First-principles data

Task: estimate the RPBE ΔSCF on r²SCAN+rVV10 geometries result for an O atom (bonded to C, and to 2 Cu of the surface; one of 2 alike) of intact adsorbed Mo(CO)6 on bare Cu(100) (coverage 0.99 per nm²) (remark: not checked against measurements; at best metastable, as a reacted form is lower).
Answer: O 1s XPS chemical shift (work function of the adsorbate-free surface added) from O bound to C in gas-phase molybdenum hexacarbonyl -3.90 eV